Simulation summary

At the DFT (LDA) level, CdO (Fm-3m) shows a DOS within ~0.4 eV of E_F of 0.279 states/eV per atom and a highest Γ-point phonon frequency of the simulation cell of 432.4 cm-1.
According to DFT-PBEsol, Sr5AsP7 (Cm) has a bulk modulus of 49 GPa.
At the DFT-PBEsol level, HfZr2SiC4 (P3m1) (remark: doubtful) shows a direction-averaged optical dielectric constant of 15.44 and a mean long-wavelength refractive index of 3.929.
At the DFT-r2SCAN level, TaWN2 (Cmc21) shows a formation energy per atom of -0.76 eV per atom.
According to r²SCAN+rVV10, Ti3RePt2 (P4/mmm) has a formation energy per atom of -0.82 eV per atom.
According to DFT-HSE06, TaIrPtZn (I-4m2) has a computed band gap E_g of 0.00 eV.
At the DSH level, Ca3MgPSbI2 (Pm) shows a computed band gap E_g of 1.76 eV.
At the PBEsol+D4 level, CsRbLi2S2 (P4mm) shows a frequency of the lowest Γ-point optical mode (negative values denote imaginary frequencies) of 68.74 cm-1.